Simulation summary

* Pd2NiSn (P4/mmm): DFT-r2SCAN single-crystal elastic constant C33 250.3 GPa, single-crystal elastic constant C44 78.46 GPa, Poisson's ratio (Hill) 0.325, polycrystalline longitudinal sound velocity 4.950 km/s, polycrystalline transverse sound velocity 2.523 km/s, θ_D from the mean sound velocity 341.3 K